First-principles data

According to r²SCAN, rock-salt HfN in Fm3̄m (strained +5.4% in shear between [001] and [110]) has a calculated band gap of 0.00 eV. In experiments on unstrained HfN (Fm-3m), the band gap is 0 eV (a metal, no gap).
At the HSE level, BaTl₂Se₄ in Cccm shows a calculated band gap of 1.88 eV.
At the EAM (force field) level, PtAg₃ in C2/m shows a lowest optical-branch frequency at the BZ center (negative for an imaginary mode) of 71.37 cm^-1.
According to PBEsol+D3(BJ), La₃Au₃SbP₂H₃ in R3 (remark: doubtful: the gap is so narrow that the bands may be inverted) has an electron effective mass m* of 0.15 m0.